DFT results

Crystal; System; Theory; Remark; Mean length of the stretching bonds [Å]
amorphous SiO2 slab bearing 4.1 OH per square nanometer of surface; "band of the Ru-C stretch of CH bonded to two C and Ru (the higher in wavenumber of 2 such; 2 modes per cell) at the reacting site before the step O-H* + O-Ru(EtCp)* → (O)2Ru* + EtCpH (earlier: Ru(EtCp)(dmpd) binds at O-H and loses dmpd as Hdmpd; dmpd = 2,4-dimethylpentadienyl), A_cell = 1.5 nm²"; rev-vdW-DF2; one small patch, and a learned potential made the glass; 2.104